- InAs covered by amorphous Si0.9B0.1O1.95: r²SCAN (remark: a learned potential made the glass; this method failed its lab check) gate dielectric density 2.232 g cm⁻³, ε_inf (insulator) 2.149
- amorphous GeSiO4 on 4H-SiC: r²SCAN (remark: a learned potential made the glass) gate dielectric density 2.996 g cm⁻³, ε_inf (insulator) 2.359
- GaN covered by amorphous B0.5Ba0.5O0.91N0.23: r²SCAN (remark: a learned potential made the glass) gate dielectric density 3.966 g cm⁻³, ε_inf (insulator) 2.924
- monolayer MoS2 covered by amorphous B2O3: r²SCAN (remark: a learned potential made the glass; this method failed its lab check) gate dielectric density 1.553 g cm⁻³, ε_inf (insulator) 1.930
- monolayer MoSe2 covered by amorphous Si0.8Al0.2O1.9: r²SCAN (remark: a learned potential made the glass; this method failed its lab check) gate dielectric density 2.261 g cm⁻³, ε_inf (insulator) 2.173
- 4H-SiC covered by amorphous Ca0.6Hf0.4O1.4: r²SCAN (remark: a learned potential made the glass) gate dielectric density 5.374 g cm⁻³, ε_inf (insulator) 3.384
- GaN covered by amorphous Hf0.6La0.4O1.1N0.47: r²SCAN (remark: a learned potential made the glass) gate dielectric density 7.926 g cm⁻³, ε_inf (insulator) 4.847
- 3C-SiC covered by amorphous ZrO2: r²SCAN (remark: a learned potential made the glass; this method failed its lab check) gate dielectric density 5.262 g cm⁻³, ε_inf (insulator) 4.525
- monolayer MoTe2 covered by amorphous GaN0.14O1.29: r²SCAN (remark: a learned potential made the glass; this method failed its lab check) gate dielectric density 5.039 g cm⁻³, ε_inf (insulator) 3.616
- Ge covered by amorphous Zr0.8Sc0.2O1.9: r²SCAN (remark: a learned potential made the glass; this method failed its lab check) gate dielectric density 4.965 g cm⁻³, ε_inf (insulator) 4.429
- amorphous P2Ti2O9 on GaN: r²SCAN (remark: a learned potential made the glass) gate dielectric density 2.395 g cm⁻³, ε_inf (insulator) 2.938
- GaN covered by amorphous CaHfO3: r²SCAN (remark: a learned potential made the glass) gate dielectric density 5.965 g cm⁻³, ε_inf (insulator) 3.475